First-principles data

Crystal, experiment, Theory, Energy of formation [eV/atom]
δ-niobium nitride, NbN (phase not stated): formation enthalpy -246.86 kJ/mol (298 K), PBE, -0.97